Computed values

[r²SCAN+rVV10] CuCaO₂ (P4/mmm): maximum local magnetic moment = 0.47 μB, saturation magnetisation μ_0M_s = 0.00 T, E(lowest non-FM order) − E(FM) = -39.1 meV per magnetic atom [measured: ordered moment 0.51 μB (for Cu)]
[DFT-r2SCAN] SnTi₂B (R3m): maximum local magnetic moment = 0.76 μB, saturation magnetisation μ_0M_s = 0.00 T, Fermi-level spin polarization magnitude = 0.0 %, E(lowest non-FM order) − E(FM) = -10.8 meV per magnetic atom